[rev-vdW-DF2] pristine m-HfO2(001), ordered monolayer of the phosphonic acid C6H2F5O3P (R-PO(OH)2 → RPO3H* + H*, R = pentafluorophenyl, H* on a surface anion), 3.79 molecules/nm², 2 per cell (remark: protons moved, so the layer isn't quite the equation's product; includes a rearrangement of the surface): average number of molecule–surface bonds = 4 per molecule, mean bond length between adsorbate O and surface Hf = 2.29 angstrom
[ωB97X-D3(BJ)] gas-phase insertion reaction of SiHCl with RhCl3 giving Rh(SiHCl2)Cl2 (remark: a ground state's spin is unsure): Rh–Cl bond distance (reacting bond, first reactant) = 2.16 angstrom, Mayer bond order of the reacting Rh-Cl bond in the first reactant = 1.09, atomic charge of Rh in the first reactant from Hirshfeld population analysis = 0.47 e
[B2GP-PLYP-D3(BJ)//ωB97X-D3(BJ)] gaseous NbF5(PMe3), name: pentafluoro(trimethylphosphine)niobium (remark: not checked against measurements): vertical IP = 10.06 eV, adiabatic IP (cation fragments into a weakly bound complex) = 8.63 eV, vertical EA = 0.53 eV, adiabatic electron affinity EA_ad = 1.32 eV, vertical detachment energy (VDE) of the anion = 1.91 eV
[ωB97X-D3(BJ)] O + Al(CH3)2Cl → OH + Al(CH2)(CH3)Cl (abstraction, gas phase): reaction entropy change ΔS at 298 K and a pressure of 1 bar = 21.9 J/(mol K), zero-point energy correction to the reaction enthalpy = -10.5 kJ/mol
[rev-vdW-DF2] the reaction HCOOH* → HCOO* + H* on Mo(110) precovered with 7.1 CO per nm², 1.12 nm² cell (remark: the layer rearranges into a higher form than its reference, and a lower one may exist): length of the breaking O-H bond in the transition state = 1.29 angstrom, ν_imag of the transition state (magnitude, slab frozen) = 1360 1/cm, transition-state net Bader charge of the adsorbate = -1.01 e, change in forward activation energy on including zero-point energy = -0.18 eV
[HSE06-D3(BJ)//r2SCAN+rVV10] Si(110) with a monolayer of F (one on each outermost Si atom), etch step (*Si)(*SiF)SiF2 + F2(g) → (*Si)SiF3 + *SiF2 (F2 breaking the Si-Si chain bond; once the site has reacted with 1 F2), in-plane cell area of 1.25 nm² (remark: r2SCAN+rVV10 missed its lab check on barriers; a ligand bridges two atoms, which the equation doesn't show; a lower path may exist; for an etchant aimed at that atom, though a free one may go elsewhere; the molecule's second half may instead land elsewhere or escape): back-reaction barrier = 7.06 eV
[HSE06 hybrid DFT] cuprite (Cu2O), Mg_{Cu} defect, spin-polarized, total moment 0 μB at charge state +1 and 1 μB at charge state 0 (remark: it has rearranged away from the named sites; such energies were too low in their lab check): vertical photoluminescence energy for electron capture at charge +1 = 0.38 eV, vertical absorption energy for exciting an electron from the defect at charge 0 to the conduction band = 0.68 eV, vertical emission energy for radiative hole capture at charge state 0 = 1.35 eV, vertical hole photoionization energy of the defect in charge state +1 = 1.65 eV
[ωB97M-V/C-PCM//B3LYP-D4] the aqueous oxidation of the Ge-Ge bond of GeH(GeH3)(OH)-GeH3 (a cluster model of germanium) by H2SO5, 3 further explicit waters, etchant at 1 mol/L, its parts already together, multistep oxidation (remark: this method missed its lab check; in ωB97M-V/SMD it lies below a neighboring minimum, so is no barrier from that side): ΔG‡(TS2, H transfer) measured from the separated reactants at 25 °C = 23.8 kJ/mol
[transition-state theory with Eckart tunneling on ωB97M-V//ωB97X-D3(BJ)] gas-phase ligand exchange between TaH2I3 and SiH4 to form TaH3I2 and SiH3I (remark: not checked against measurements): common logarithm of the high-pressure limiting rate coefficient in cm³ molecule⁻¹ s⁻¹ at 100 °C = -25.3, common logarithm of the high-pressure limiting rate coefficient in cm³ molecule⁻¹ s⁻¹ at 200 °C = -22.8, common logarithm of the high-pressure limiting rate coefficient in cm³ molecule⁻¹ s⁻¹ at 300 °C = -21.2, common logarithm of the high-pressure limiting rate coefficient in cm³ molecule⁻¹ s⁻¹ at 400 °C = -20.0
[r2SCAN with HSE06 band edges] ordered Mg0.5Zn0.5O (Pmc21), P_{Zn} defect, chemically ordered alloy (remark: a further charge may be stable): most positive thermodynamically stable charge state = 3 e, lowest stable net charge = 1 e
[r2SCAN+rVV10] WCl5 adsorbed on a free monolayer of WSe2, coverage 0.66 per nm², intact (remark: the gap nearly closes, so it's sensitive to the cell and method): adsorption-induced deformation energy of the surface = 0.00 eV, deformation energy of the adsorbate = 0.00 eV, interaction energy of the deformed adsorbate and surface = -0.49 eV, nonlocal correlation contribution to the adsorption energy (dispersion) = -0.36 eV, zero-point energy change upon adsorption (ΔZPE) = 0.01 eV, highest harmonic ν̃ of the adsorbate = 419 1/cm
[r2SCAN ΔSCF on r2SCAN+rVV10 geometries] α-cristobalite SiO2(101) with 4.9 single silanols per nm², C atom (in C6H13O3V; bonded to O and 2 C) of the adsorbed product of the step O-VO(OiPr)2* + H → O-VO(OiPr)(OCMe2)* + H2 (earlier: VO(OiPr)3 binds at O-H and loses OiPr as iPrOH), coverage 0.61 per nm² (remark: not checked against measurements; the product may have lower forms): initial-state part of the C 1s shift (relative to C bonded to H, O and 2 C in gaseous VO(OiPr)3) = 2.44 eV
[r2SCAN on HSE06 geometries] baddeleyite (ZrO2), (Hf_{Zr}–Ta_{Zr}) defect complex, charge 0, spin 1/2, about C1 symmetry, nucleus: O with 1 Ta at 2.12 Å, 1 Hf at 2.16 Å and 2 Zr at 2.26 to 2.28 Å, 2.12 Å from the atom with the most spin (remark: in a test radical the isotropic part was over 25% off the all-electron value): isotropic ¹⁷O HFCC = -1.39 MHz, ¹⁷O dipolar hyperfine coupling T (A∥ = a_iso + 2T) = -2.48 MHz
[TASK] near-interface Zn_Hf in an a-HfO2/a-In3GaZn2O8 stack, a-HfO2 side, 5.4 Å from interface 1, site with 6 O nearest neighbors (remark: one site in one model; a metastable level in HSE06; the same calculation in HSE06 missed its lab check): -1/-2 CTL referenced to the VBM of amorphous In3GaZn2O8 = 0.02 eV
[r2SCAN ΔSCF on r2SCAN+rVV10 geometries] bare α-Al2O3(0001), surface Al atom (bonded to 5 O; 0.7 Å below the adsorbate-free surface's top heavy atom) beside intact adsorbed SnCl4, coverage 0.73 per nm² (remark: its lab check passed, but had no case like this; partly dissociated, with a bond stretched by over 18%; at best metastable, as a reacted form is lower): aluminum 2p3/2 core-electron binding energy shift (ΔCEBE) from the same level in the substrate = -0.18 eV, initial-state part of BE(Al 2p3/2) − BE(substrate Al 2p3/2) = -0.26 eV, Al 2p3/2 core-level shift from the substrate line (final-state part only) = 0.08 eV
[r2SCAN ΔSCF on HSE06 geometries] Si0.5Ge0.5 grown pseudomorphically on Si(001), Ge atom (bonded to 1 Si at 2.41 Å and 2 Ge at 2.48 to 2.50 Å; 2.0 Å from the defect's centre; 6.1 Å into the Si0.5Ge0.5 from the interface) at a Si vacancy (charge -2; 4.9 Å into the Si0.5Ge0.5 from the interface) in a stack (remark: atoms' shifts narrowly missed their lab check; one small model of the interface): Ge 2p core-level shift relative to the mean binding energy inside defect-free Si0.5Ge0.5 = -1.13 eV